First-principles data

Q: What does B3LYP-D4/C-PCM give for the transition state in the aqueous cleavage of the Ge-Si bond of GeH(GeH3)2-SiH3 (a cluster model of SiGe) by HF (3 further explicit waters, etchant at 1 mol/L, direct path with no adduct; at this point: Ge-F forms, Ge-Si breaks and H transfer)?
A: The Ge(central)–Si(leaving) bond length is 2.672 Å, the modulus of the imaginary frequency ω_i is 1069 1/cm, the interatomic distance r(Ge-F) for the developing bond is 2.915 Å and the angle between the forming bond and the leaving-group bond is 63 deg.

Q: What does DD-r²SCAN give for a vacancy of Si next to interstitial F in zinc-blende SiGe [F-43m] (an ordered alloy, net spin 0 μB at charge +1 and 1 μB at charge 0) (remark: the same atoms are lower as another defect; such values missed their lab check)?
A: The vertical PL energy, conduction band electron captured by the defect at q = +1 is 0.69 eV, the vertical defect-to-conduction-band transition energy, initial charge 0 is 1.00 eV, the E_em for hole capture at q = 0 (vertical, if radiative) is 0.10 eV and the E_abs for hole photoemission to the valence band from q = +1 (vertical) is 0.41 eV.

Task: estimate the transition-state theory on rev-vdW-DF2//r²SCAN+rVV10 result for the reaction HfCp(OMe)3 → Hf(C5H5)(OMe)2* + OMe* (with one of the surface's OH pulled off it and onto the Hf, so that the unit has no bond to the surface; HfCp(OMe)3 = (cyclopentadienyl)trimethoxohafnium) on Cu2O(100) with 5.6 bridging OH per nm² (a model of copper's native oxide) (1.43 nm² cell, gas at 10 Pa) (remark: this method missed its lab check on sticking probabilities; a product has no bond to the surface, and might desorb; the product can fall back, so it assumes a further step that takes 1 s; with estimated vibrations).
Answer: log10 of net reaction events per site per second at 150 °C, disregarding competing reactions -6.0, log10 of net reaction events per site per second at 250 °C, disregarding competing reactions -8.2, log10 of net reaction events per site per second at 350 °C, disregarding competing reactions -9.6 and log10 of net reaction events per site per second at 450 °C, disregarding competing reactions -10.7

Q: What does B2GP-PLYP-D3(BJ)//ωB97X-D3(BJ) give for gaseous TeH(SiMe3) (name: hydrido(trimethylsilyl)tellurium) (remark: not checked against measurements; the ion is at best metastable)?
A: The electron affinity (adiabatic) is -0.26 eV and the anion vertical electron detachment energy (VEDE) is 1.37 eV.

Q: What does PBEsol ΔSCF on r²SCAN+rVV10 geometries give for a surface Si atom (bonded to 3 Si, and to Br of the adsorbate; 0.3 Å below the adsorbate-free surface's top heavy atom; one of 2 alike) beside reacted Br2 (split into 2 × Br (on Si)) on bare Si(100) in the p(2×2) buckled-dimer reconstruction (surface coverage 0.85 nm⁻²) (remark: its lab check passed, but had no case like this; other products may be lower)?
A: The Si 2p3/2 core-electron binding energy (CEBE) from the adsorbate-free substrate's vacuum level on a scale anchored to one measured line is 104.98 eV and the Si 2p3/2 core-level shift with respect to the substrate line is 0.64 eV.

Q: What does optB88-vdW//rev-vdW-DF2 give for dissociation of adsorbed H2O into OH* and H* on Al-terminated Al3Ta(110) (remark: the same calculation in rev-vdW-DF2 missed its lab check)?
A: The barrier height from the adsorbed reactant to the transition state is 0.53 eV and the TS energy vs. gas-phase reactant is -0.02 eV.

Task: estimate the HISS result for missing O atom near the interface of amorphous HfO2 with amorphous In3GaZn2O8 (3-coordinated site (all Hf) in a-HfO2, 4.3 Å away from interface 2, E_F at the top of the a-In3GaZn2O8 valence band, μ set by molecular O2) (remark: one site in one model; not checked against measurements).
Answer: defect formation energy in charge state 0 7.04 eV

Task: estimate the transition-state theory on optB88-vdW//r²SCAN+rVV10 result for tricarbonyl(2,3-dimethylbutadiene)ruthenium adsorbed on bare Ru(0001) (1.01 nm² cell, gas at 10 Pa) (remark: not checked against measurements).
Answer: log10 of the equilibrium fractional coverage by the intact molecule at 250 °C, ignoring reactions 0.0

Task: estimate the PBE0-D3(BJ)//ωB97X-D3(BJ) result for the gas-phase ion-pair formation e⁻ + AlEt → Al⁺ + C2H5⁻ + e⁻ (remark: not checked against measurements).
Answer: thermochemical threshold at 0 K 9.11 eV

Q: What does PBE0-D3(BJ)//ωB97X-D3(BJ) give for the gas-phase dissociative ionization e⁻ + SiMe3(NEt2) → SiMe2(NEt2) + CH3⁺ + 2 e⁻ (remark: not checked against measurements)?
A: The thermochemical threshold at 0 K is 13.70 eV.

Q: What does a collision-limit estimate on ωB97M-V//PBE0-D3(BJ) give for the gas-phase reaction [AlMe2Et]2 → 2 AlMe2Et (remark: not checked against measurements)?
A: The upper limit of log10 k∞ (k∞ in s⁻¹) at 200 °C is 12.4.

Q: What does rev-vdW-DF2 give for Rh(CH3C(O)CC(CH3)O)(acac) adsorbed on Al/Rh-terminated RhAl(110) (acac: acetylacetonate)?
A: The shortest interfacial Rh–Al bond, adsorbate Rh to surface Al is 2.40 Å, the shortest Rh(adsorbate)–Rh(surface) bond length is 2.71 Å, the shortest interfacial O–Al bond, adsorbate O to surface Al is 1.87 Å, the shortest interfacial O–Rh bond, adsorbate O to surface Rh is 2.32 Å, the shortest interfacial C–Rh bond, adsorbate C to surface Rh is 2.13 Å and the r_max(C–C), adsorbate-internal bonds is 1.51 Å.

Q: What does r²SCAN+rVV10 give for the reaction MoCl5 → MoCl4* + Cl* at a full inhibitor layer of bis(dimethylamino)dimethylsilane (bound by SiMe2(NMe2)2 + H* → SiC4H12N* + C2H7N; 2.0 per nm²) on OH-terminated amorphous TiO2 (4.1 OH nm⁻²) (1.46 nm² periodic slab model) (remark: not checked against measurements; one patch of a glass that a learned potential made)?
A: The transition-state energy referenced to the reactants at infinite separation is -0.64 eV and the TS energy on the inhibited surface relative to that on the uninhibited surface, each at its best site is 0.77 eV.

Q: What does DD-PBE0 give for interstitial O in amorphous In-Ga-Zn-O with an In:Ga:Zn atomic ratio of 1:3:2 (site hosting a peroxo group at net defect charge 0, with Ga–O (1.87 Å) and Zn–O (2.07 Å) bonds to one atom and two In–O bonds (2.19, 2.25 Å) to the other) (remark: a learned potential made the glass; not checked against measurements, and a related check on crystals missed; a single hole may be bound too weakly; one site in one model)?
A: The correlation energy U including structural relaxation is -1.18 eV.

Task: estimate the PBE0-D3(BJ)/SMD//B3LYP-D4 with no outer waters result for the aqueous conversion of [Y(NH3)(H2O)7]³⁺ (square antiprismatic, singlet) to [Y(NH3)(H2O)8]³⁺ (tricapped trigonal prismatic, singlet) (atom balance closed with H2O(liq)) (remark: not checked against measurements).
Answer: ΔG°(25 °C) 22.3 kJ/mol

Task: estimate the PBEsol on r²SCAN geometries result for Mg diffusing interstitially in tungsten carbide [P-6m2, #187] (remark: not checked against measurements).
Answer: migration barrier within the (001) plane 2.57 eV, upper bound on the migration barrier for three-dimensional diffusion 4.63 eV and dissolution energy of Mg at the rate-limiting saddle point (reference: bulk magnesium) 11.57 eV

Task: estimate the harmonic transition-state theory on r²SCAN+rVV10//rev-vdW-DF2 result for CH3NCH(ads) → CH2NCH(ads) + H(ads) on Si-terminated IrSi(011) (axes b < a < c) (remark: the same calculation in rev-vdW-DF2 missed its lab check on barriers).
Answer: base-10 logarithm of the forward reaction rate constant in s⁻¹ at 200 °C -1.8, base-10 logarithm of the forward reaction rate constant in s⁻¹ at 300 °C 0.6, base-10 logarithm of the forward reaction rate constant in s⁻¹ at 400 °C 2.3 and 300 °C reverse rate constant per site at unit coverages, log10(k/s⁻¹) 5.3

Task: estimate the LAK on r²SCAN geometries result for a Ga atom (neighbours O at 1.80, 1.81 and 1.90 Å; nearest metal Ga at 3.03 Å; 1.95 Å from the defect) with the most spin in its sphere at an O vacancy (charge +1; the missing O was bonded to 2 In and 1 Ga; nearest metals Ga at 2.0 Å, In at 2.3 Å, In at 2.4 Å, Ga at 2.9 Å and In at 3.5 Å) in amorphous In-Ga oxide (In:Ga = 3:1) (remark: a learned potential made the glass; it may ionize in a larger cell; this form is never the stable one in HSE06).
Answer: site-projected s spin magnetisation (PAW sphere) 0.063 electrons, atomic p spin population (PAW sphere) 0.062 electrons and d-orbital spin population in the atom's PAW sphere 0.005 electrons

Q: What does HISS give for amorphous gallium zinc oxide (Ga:Zn = 1:5 in atomic ratio) with interstitial oxygen (peroxide dumbbell when relaxed at charge 0, O–Zn 1.93/1.95 Å at one end, O–Zn 1.95 Å and O–Ga 1.98 Å at the other) (remark: a learned potential made the glass; not checked against measurements, and a related check on crystals missed; one site in one model)?
A: The trap depth E_c − E_t (0/2−) is 1.49 eV and the trap level E_t − E_v (0/2−) is 1.90 eV.

Q: What does r²SCAN+rVV10//rev-vdW-DF2 give for Cu3Al [Pmmn] (remark: not checked against measurements)?
A: The temperature-dependent free energy of formation evaluated at 200 °C in the harmonic approximation is -0.201 eV per atom, the temperature-dependent free energy of formation evaluated at 300 °C in the harmonic approximation is -0.201 eV per atom and the temperature-dependent free energy of formation evaluated at 400 °C in the harmonic approximation is -0.200 eV per atom.

Task: estimate the r²SCAN+rVV10 result for polar orthorhombic ZrO2 (space group 29) with cation-site Mg at 3.12% and compensating O vacancies on 1.56% of the O sublattice (zero stress, one Zr31MgO63 special quasirandom structure (SQS)).
Answer: mean Born charge of magnesium 2.28 e, mean Born charge of zirconium 5.34 e and mean Born charge of oxygen -2.66 e

Q: What does HISS give for a Ga interstitial in β-gallium(III) oxide [C2/m, #12] (net spin moment: 0 μB for charge +3, 1 μB for charge +2) (remark: one charge is never the lowest (negative U); the host also self-traps holes; such values missed their lab check)?
A: The E_em for hole capture at q = +2 (vertical, if radiative) is 2.58 eV.

Task: estimate the rev-vdW-DF2 result for Rh(PF3)4 on the (111) surface of rhodium (remark: some starts fell apart, so it may be short-lived).
Answer: q_ads (Bader) -0.41 e, work-function difference between the surface with and without the adsorbate, one adsorbate per 1.57 nm² 0.44 eV and upper end of the adsorbate's harmonic vibrational spectrum 851 1/cm

Task: estimate the r²SCAN+rVV10//rev-vdW-DF2 result for F adatom on Mo(321) precovered with 7.2 F atoms per nm² (periodic surface cell of 1.11 square nanometres) (remark: the same calculation in rev-vdW-DF2 missed its lab check on clean surfaces).
Answer: adsorption energy E_ads (negative = bound) -5.17 eV and adsorption energy relative to that on the clean surface (positive = destabilized) 0.64 eV